Computed values

compound	method	remark	reaction energy at infinite separation of the adsorbed species [eV]
reaction Ru(C2H5)(Cp)* → Ru(Cp)* + C2H5* on Ru(0001)	rev-vdW-DF2	this method puts whole depositions too far uphill	-0.55